Simulation summary

According to RPBE, the Hf_Ta defect in α-Ta (remark: the same calculation in PBEsol missed its lab check) has a principal value of the isotropic elastic dipole tensor, P (positive = expansive) of 4.3 eV.
At the r²SCAN level, the Bi_Ga defect in zincblende GaAs (most stable configuration of each charge state) shows an elastic dipole P at charge +2, Fermi level at the valence band maximum, with Pij = P δij (positive for expansion of the host) of 9.9 eV.
At the HSE level, the Ta_Ga defect in cubic GaP (most stable configuration of each charge state) (remark: not checked against measurements) shows an isotropic elastic dipole in charge state 0 (positive for lattice expansion) of 3.9 eV.